We ran PBEsol on HSE06 geometries on P on Si's site next to Ti on Hf's site in HfSiO4 (space group I41/amd) (charge -2, spin 1/2, about C1 symmetry, nucleus: P with 3 O at 1.56 to 1.59 Å and 1 Si at 2.30 Å, part of the defect, 2.95 Å from the atom with the most spin) (remark: the isotropic part lacks core polarization; in a test radical the isotropic part was over 25% off the all-electron value) and found that its A_iso(³¹P) is 0.95 MHz and its b(³¹P) (A∥ = a + 2b) is 1.01 MHz.

We ran r²SCAN on a Ga atom (bonded to 5 O; 2.82 Å from the defect) at an O vacancy holding one H (charge +1; as H on metal; the missing O was bonded to 1 In and 2 Ga; nearest metals In at 1.6 Å, Ga at 1.9 Å, Ga at 3.2 Å, In at 3.2 Å and Ga at 3.3 Å) in amorphous indium gallium oxide with an atomic In:Ga ratio of 2:1 (remark: not checked against measurements; a learned potential made the glass; includes a lasting rearrangement of the glass; without the cell's charged background, about 0.2 eV higher per unit of positive charge; with the core hole its sign may differ) and found that its initial-state ΔBE(Ga 1s) vs. the Ga mean in the defect-free film is -0.10 eV and its initial-state Ga 1s core-level binding energy shift relative to the same atom in the defect-free structure is -0.26 eV.

We ran RPBE on r2SCAN geometries on vacancy-assisted K migration in TiSi2 (space group Fddd, No. 70) (substituting for Si, as a complex with a vacant Si site, axes ordered a < b < c) (remark: the same calculation in r2SCAN missed its lab check) and found that its activation energy of diffusion at a fixed vacancy concentration is 0.26 eV.

When planar-constrained hexagonal h-Al0.75Sc0.25N doped with Zr on 6.25% of cation sites and charge-balanced by 2.08% cation vacancies (on a wurtzite-phase (0001) template at +3% epitaxial strain, single quasirandom Al32Sc12Zr3N48 supercell) is calculated with HSE06 on r2SCAN+rVV10 geometries (remark: not checked against measurements), the highest occupied eigenvalue with the wurtzite film's set to zero (anion alignment) is 0.64 eV and the conduction band minimum relative to that of the wurtzite film, aligned at the anions is -0.15 eV.

When titanium-doped Hf0.25Zr0.75O2 in the polar Pca2_1 phase, Ti on 3.12% of cation sites (σ = 0, Zr24Hf7TiO64 SQS (one configuration), monodomain, direction 1 = longest axis, direction 3 = +P defined from the fluorite structure) is calculated with r²SCAN (remark: not checked against measurements), the 33 component of the piezoelectric stress tensor e is -1.69 C/m2, the 31 component of the piezoelectric stress tensor e is -2.52 C/m2, the 32 component of the piezoelectric stress tensor e is -2.11 C/m2, the 15 component of the piezoelectric stress tensor e is -0.44 C/m2 and the 24 component of the piezoelectric stress tensor e is 0.67 C/m2.

When the ligand transfer O* + NbF5 → O-NbF4* + F*, which hands F to a top Al atom (originally bonded to 3 O) on clean a-Al2O3 (periodic surface cell, 1.11 nm² in area) is calculated with rev-vdW-DF2//r2SCAN+rVV10 (remark: not checked against measurements; one patch of a glass that a learned potential made; the ligand ends on another atom), the ΔE (separated reactants → product, best site) is -3.29 eV.

We ran optB88-vdW//rev-vdW-DF2 on the decomposition of chemisorbed or physisorbed Hf(NH3)I4 to surface-bound Hf(NH3)I3 and I on Hf/N-terminated HfN(100) (remark: the same calculation in rev-vdW-DF2 missed its lab check) and found that its intrinsic activation energy of the surface step, from the adsorbed reactant is 0.45 eV.

We ran PBEsol on r2SCAN geometries on Ta on Ru's site in RuSi (space group Pm-3m) (remark: not checked against measurements) and found that its dissolution energy of Ta with elemental bulk Ta and Ru as reference states is 1.80 eV.

When an O atom (bonded to 2 In and 1 Zn; 3.92 Å from the defect) at an O vacancy holding two H (charge +2; as one H on metal and a hydroxyl; the missing O was bonded to 1 In and 3 Zn; nearest metals Zn at 1.7 Å, In at 1.9 Å, Zn at 2.2 Å, Zn at 2.7 Å and In at 3.3 Å) in amorphous indium zinc oxide with an atomic In:Zn ratio of 1:2 is calculated with r²SCAN (remark: not checked against measurements; a learned potential made the glass; without the cell's charged background, about 0.2 eV higher per unit of positive charge; with the core hole its sign may differ), the initial-state ΔBE(O 1s) vs. the O mean in the defect-free film is -0.94 eV and the initial-state O 1s core-level binding energy shift relative to the same atom in the defect-free structure is 0.12 eV.

When an O atom (of a hydroxyl; neighbours Zn at 2.17 Å (which has 5 O), In at 2.19 Å (5 O), In at 2.34 Å (6 O); H at 0.969 Å; 0.97 Å from the defect) at interstitial H (charge +1; as a hydroxyl; nearest metals Zn at 2.5 Å, In at 2.6 Å, In at 2.6 Å, In at 3.0 Å and Zn at 3.2 Å) in amorphous indium zinc oxide with an atomic In:Zn ratio of 5:1 is calculated with r2SCAN with half a core hole (remark: such values missed their lab check; a learned potential made the glass), the defect-induced shift of the same atom's O K-edge onset is 2.23 eV and the O K-edge XAS spectral centroid relative to that of the same atom in the absence of the defect is 1.23 eV.

When interstitially incorporated Y in H-containing amorphous SiOCN (11% H) (midgap Fermi level) is calculated with r²SCAN (remark: not checked against measurements; the glass is a bond-switching model), the most stable charge state is 1 e.

When SnO2 (P42/mnm) with a substitutional iodine concentration of 1.7×10²¹ cm⁻³ (3.12% of the oxygen positions) (supercell with periodic neutral dopants, lattice constants from r2SCAN for the undoped host, m site, no spin-orbit) is calculated with r²SCAN (remark: not checked against measurements; the host is distorted throughout the cell; another form is close in energy, and other methods may prefer it; the Fermi level is uncertain), the height of the Fermi level above the conduction band bottom is 1.497 eV.

When a defect pair of Zr-site Mg and a vacancy on the O sublattice in monoclinic ZrO2 (charge +1, spin 1/2, on the O site with 3 Zr at a mean 2.09 Å, about C1 symmetry, nucleus: O with 3 Zr at 2.05 to 2.20 Å, 2.6 Å from the atom with the most spin) is calculated with HSE (remark: this charge is never the stable one; the sign means little, as η is near 1), the ¹⁷O quadrupole coupling constant is -1.38 MHz and the quadrupole asymmetry parameter is 0.95.

We ran r2SCAN ΔSCF on r2SCAN+rVV10 geometries on a C atom (in C8H21N2Sn; bonded to 3 C and Sn) of the adsorbed product of the step O-H* + Sn(tBu)(NMe2)3 → O-Sn(tBu)(NMe2)2* + HNMe2 on hydroxyl-terminated wurtzite ZnO(0001) with bridging OH at a surface density of 5.6 nm⁻² (adsorbed at an areal density of 0.92/nm²) (remark: its lab check passed, but had no case like this; the slab has an unscreened polarization field; the slab's own field lowers the top's lines by roughly 0.2 eV against the substrate's; the product may have lower forms) and found that its EB(C 1s) (adsorbate-free surface E_vac = 0, calibrated to one experimental line) is 287.89 eV.

When an O atom (bonded to 3 In and 1 Zn; 3.37 Å from the defect) at an O vacancy (charge 0; the missing O was bonded to 3 In and 1 Zn; nearest metals In at 2.1 Å, In at 2.1 Å, Zn at 2.6 Å, In at 2.9 Å and Zn at 3.7 Å) in amorphous 10:1:1 indium-gallium-zinc oxide is calculated with LAK on r2SCAN geometries (remark: such values missed their lab check; a learned potential made the glass), the NQCC C_Q for ¹⁷O is 2.79 MHz.

When the recoil ejection of F from the surface of initially clean Al(111) with 1.2 F atoms added per nm² (PKA: outermost F with 1 F–Al bond to the surface, E_PKA = 6.61 eV, direction: outward normal, cell: 0.83 nm², temperature: 0 K, one trajectory) is calculated with r2SCAN molecular dynamics (remark: the fragment may still share charge with the slab where its flight was stopped), the spin moment inside the atomic spheres of the fluorine at 6.83 fs is 0.00 μB, the spin moment inside the atomic spheres of the fluorine at 14.77 fs is 0.00 μB, the spin moment inside the atomic spheres of the fluorine at 22.49 fs is 0.00 μB, the spin moment inside the atomic spheres of the fluorine at 33.21 fs is 0.35 μB, the spin moment inside the atomic spheres of the fluorine at 45.52 fs is 0.37 μB and the spin moment inside the atomic spheres of the fluorine at 56.68 fs is 0.42 μB.